Computed values

* trigonal hafnium zirconium tin selenide (Hf2ZrSnSe8) (#156), shear strain of +2.4% between the [11-20] and [0001] directions: r2SCAN+D3(BJ) minimum optical phonon frequency ω_min at the Γ point (imaginary modes negative) 13.12 cm^-1
* monoclinic magnesium metastannate (#11), ε_[010] = -0.8%, uniaxial: GLLB-SC calculated electronic band gap 5.2 eV; vs experiment: MgSnO3 (phase not stated): optical gap = 3.38 eV (film, direct allowed, spray-deposited from 1:1 Mg:Sn solution, annealed at 500 C, Tauc plot)
* Ag2PbBr4 (C2/m): HSE06 calculated minimum direct energy gap 3.628 eV, reciprocal of the direction-averaged inverse hole effective mass 1.468 m_0
* cubic titanium disulfide: HSE06 calculated electronic band gap 0.3 eV; vs experiment: TiS2 (CdI2 type, P-3m1): band gap = 0.3 eV (single crystal)
* Cd2HgSe3 (Cc), -0.75% biaxial strain in the (001) plane: Stillinger-Weber (force field) minimum optical phonon frequency ω_min at the Γ point (imaginary modes negative) 60.41 cm^-1
* orthorhombic titanium silicide (Ti3Si) (#63): r2SCAN average volume per atom 15 Å3/atom
* rhombohedral indium gallium aluminum nitride (In3GaAlN5) (#160), under biaxial strain of +1.5% in the (10-10) plane: PET-OMat-S (machine-learned potential) (remark: without LO-TO splitting) highest-frequency Γ mode without LO–TO splitting 714 cm^-1
* Zr2Cu3Si (R-3m): LDA (remark: doubtful: a missing or small moment may come from starting with too little spin, or none) magnetic moment per atom 0.0 μB/atom
* orthorhombic magnesium cadmium zinc oxide (MgCd2Zn2O5) (#44): MACE-MPA-0+D3(BJ) (machine-learned potential) Hill-averaged shear modulus G_H 26.56 GPa, modulus of elasticity (Hill average) 73.92 GPa, Poisson's ratio (Hill) 0.392, aggregate compressional wave velocity V_P 5.176 km/s, transverse elastic wave velocity in the polycrystal 2.184 km/s, Debye temperature (elastic) 307.1 K
* Ca4ZnHg3As4 (P1): LDA (remark: doubtful: the gap is so narrow that the bands may be inverted) reciprocal of the direction-averaged inverse hole effective mass 0.400 m_0
* tetragonal Ca1 N1 Ni2 Si2 (#139): PBEsol (remark: without LO-TO splitting) highest-frequency Γ mode without LO–TO splitting 964 cm^-1
* tetragonal magnesium zinc oxide (Mg2ZnO3) (#139), pressure: 4 GPa: PBEsol calculated minimum direct energy gap 3.508 eV
* rhombohedral Cl6 Ge1 K2 Zn1 (#146), under biaxial strain of +1.5% in the (10-10) plane: HSE06 minimum optical phonon frequency ω_min at the Γ point (imaginary modes negative) 31.88 cm^-1
* tetragonal cesium rubidium cadmium phosphide (CsRbCd2P2) (#99): LDA conduction-band effective mass 0.26 m_0
* orthorhombic yttrium nickel zinc silicide (Y2NiZnSi2) (#25), pressure: 5 GPa: r2SCAN electronic density of states near the Fermi level (within about 0.2 eV) 0.537 states/eV per atom
* orthorhombic intermetallic FeCo2In2Ga2 (#69): PBEsol (remark: doubtful) magnetic moment per atom 0.0 μB/atom
* rhombohedral cadmium zinc tin oxide (CdZnSn2O6) (#146): r2SCAN+rVV10 reciprocal of the direction-averaged inverse hole effective mass 2.590 m_0
* orthorhombic lutetium aluminum tantalum oxide (LuAlTa2O8) (#44): r2SCAN+D3(BJ) average volume per atom 11 Å3/atom
* MgY2SnO6 (R-3): LDA C13 56.23 GPa, C33 138.2 GPa, C44 61.37 GPa, Poisson's ratio (Hill) 0.263, aggregate compressional wave velocity V_P 5.952 km/s, transverse elastic wave velocity in the polycrystal 3.374 km/s
* cubic intermetallic MgScIrCu (#216): LDA electronic density of states near the Fermi level (within about 0.2 eV) 0.538 states/eV per atom, mean Fermi speed 5.115 10⁵ m/s
* orthorhombic Hf2 N2 Se1 (#71): MACE-MPA-0+D3(BJ) (machine-learned potential) Hill-averaged shear modulus G_H 55.36 GPa, modulus of elasticity (Hill average) 142.9 GPa, Poisson's ratio (Hill) 0.291, aggregate compressional wave velocity V_P 4.568 km/s, transverse elastic wave velocity in the polycrystal 2.481 km/s, Debye temperature (elastic) 319.7 K
* As2Te5 (C2/m): rVV10 bulk modulus 28 GPa
* TiNb2Al (P42/mmc): r2SCAN+D3(BJ)-ATM+SOC average volume per atom 17 Å3/atom
* Ga3AlN2P2 (P3m1), +1.5% uniaxial strain along [11-20]: PET-OMat-S (machine-learned potential) average volume per atom 16 Å3/atom